We ran HSE06 hybrid DFT on the Ti_Hf–Hᵢ center in monoclinic hafnium(IV) oxide (P2₁/c) (net spin moment: 0 μB for charge +1, 1 μB for charge 0, metastable defect configuration for charge +1) (remark: the host also self-traps holes; such values missed their lab check) and found that its luminescence band width at 0 K for capture of a hole by the defect with charge 0 is 0.55 eV. When Cl on C's site next to vanadium (V, which isn't a vacancy) on Si's site in 4H-SiC (P63mc) (on the quasi-cubic site of C and the quasi-cubic site of Si, net spin 1 μB at charge +3 and 2 μB at charge +2) is calculated with HISS (remark: such values missed their lab check), the full width at half maximum of the emission band at 0 K for electron capture at charge +3 is 0.41 eV. When C_O in m-zirconium(IV) oxide (O site in a shell of 3 Zr, mean radius 2.09 Å, charge states +1 and 0 with net moments of 1 μB and 0 μB respectively, the 0 state being metastable) is calculated with HISS (remark: one charge is never the lowest (negative U); the host also self-traps holes; such values missed their lab check), the luminescence band width at 0 K for capture of a hole by the defect with charge 0 is 0.59 eV. We ran DD-r2SCAN on Zn on Al's site in α-Al2O3 (R-3c) (net spin 1 μB at charge 0 and 0 μB at charge -1) (remark: such values missed their lab check) and found that its full width at half maximum of the emission band at 0 K for electron capture at charge 0 is 0.80 eV. When Ca on Sn's site in rutile SnO2 (P42/mnm) (net spin 1 μB at charge -1 and 0 μB at charge -2) is calculated with r2SCAN meta-GGA (remark: such values missed their lab check), the full width at half maximum of the emission band at 0 K for electron capture at charge -1 is 0.37 eV. We ran r2SCAN meta-GGA on the Fe_Ga–Nᵢ center in hexagonal gallium mononitride (net spin moment: 3 μB for charge +1, 4 μB for charge 0, metastable defect configuration for charge +1) (remark: may be a broken-symmetry spin state; such values missed their lab check) and found that its full width at half maximum of the emission band at 0 K for electron capture at charge +1 is 0.42 eV. When W on Ge's site in rutile GeO2 (P42/mnm) (net spin 0 μB at charge +2 and 1 μB at charge +1) is calculated with HISS (remark: such values missed their lab check), the full width at half maximum of the emission band at 0 K for electron capture at charge +2 is 0.62 eV and the luminescence band width at 0 K for capture of a hole by the defect with charge +1 is 0.60 eV. We ran DD-r2SCAN on O_C in cubic diamond (carbon) (spin state with total moment 0 μB for defect charge 0 and 1 μB for defect charge -1) (remark: the spin is unsure; may be a broken-symmetry spin state; such values missed their lab check) and found that its full width at half maximum of the emission band at 0 K for electron capture at charge 0 is 0.12 eV and its luminescence band width at 0 K for capture of a hole by the defect with charge -1 is 0.30 eV.